First-principles data

| compound | symmetry | case | functional | remark | result | observed |
|---|---|---|---|---|---|---|
| Ge5C3 | Cm | - | DFT (LDA) | - | calculated band gap 0.0 eV | - |
| CaCu2SiAs | I4mm, no. 107 | - | DFT-r2SCAN | - | average DOS within approximately ±0.2 eV of the Fermi level 0.202 states/eV per atom; isotropically averaged Drude plasma energy 4.655 eV; basal-plane Drude plasma energy ħω_p 4.901 eV; Drude plasma frequency for light polarized along c 4.118 eV; ρ_0λ averaged over transport directions 19.15 10⁻¹⁶ Ω m²; basal-plane resistivity scaling figure of merit (ρ_0λ) 18.05 10⁻¹⁶ Ω m² | - |
| Zr3N4 | C2/m, no. 12 | - | DFT-HSE06 | - | calculated band gap 1.8 eV | Zr3N4 (cubic (c-Zr3N4), I-43d): band gap 1.6 eV |
| ordered AgIn0.5Ga0.5O2 | Pnnm, no. 58 | - | DFT-r2SCAN | - | lowest ω_opt(Γ) (< 0 if imaginary) 28.18 1/cm | - |
| FeNi2Cu | P4/mmm, no. 123 | lattice parameters set to FePd2Cu values | r²SCAN+rVV10 | - | net magnetization 1.1 μB per atom | - |
| BaScF5 | P4/mmm, no. 123 | - | GW (G0W0@PBE) | - | calculated lowest direct bandgap 9.166 eV | - |
| antiferroelectric KCN | - | - | DFT-r2SCAN | - | average volume per atom 23 Å^3/atom | - |
| ordered AlP0.25As0.5Sb0.25 | P-42m, no. 111 | - | DFT-r2SCAN | - | harmonic mean of the directional hole effective masses 0.269 m₀ | - |
| CoPt2NiSi2 | R3m, no. 160 | +1.5% (0001) biaxial strain | DFT-PBEsol | without LO-TO splitting | top zone-centre optical mode 375 1/cm | - |
| NaAg2BiBr4Cl2 | P1 | - | DFT-HSE06 | doubtful: it includes the strain energy of another functional's geometry | mixing energy relative to NaAg2BiBr6 and NaAg2BiCl6 in the R3 structure -0.059 meV atom⁻¹ | - |
| AuGeAs2 | C2/m, no. 12 | 5 GPa | PET-OMAD-S (machine-learned potential) | - | average volume per atom 18 Å^3/atom | - |
| TiSiO4 | I-4m2 | - | DFT-HSE06 | - | calculated band gap 3.7 eV | - |
| Mo5Ir | Cmmm, no. 65 | - | DFT-r2SCAN | - | average volume per atom 15 Å^3/atom | - |
| Cu2InBSe4 | I-4, no. 82 | - | DFT-HSE06 | - | average volume per atom 21 Å^3/atom | - |
| ordered Mg0.75Zn0.25O | R-3m, no. 166 | under uniaxial strain of +1.6% in the [1-100] direction, other dimensions fixed | PET-MAD-S 1.6+D3(BJ) (machine-learned potential) | - | total energy per atom referenced to zero strain 2.587 meV atom⁻¹; tension-positive uniaxial stress 5.352 GPa | - |
| Ca3HgF8 | Pm-3m, no. 221 | - | DFT (LDA) | - | harmonic mean of the directional hole effective masses 2.215 m₀; G_VRH 39.52 GPa; modulus of elasticity (Hill average) 105.3 GPa; maximum phonon frequency at Γ (simulation cell) 410.8 1/cm; mixing energy relative to CaF2 and HgF2 in the Fm-3m structure -0.063 meV atom⁻¹; Hill-averaged Poisson ratio 0.333 | - |